Within PBEsol, Zr3GeP (space group Cmcm) is found to have a ΔHf of -1.04 eV/atom.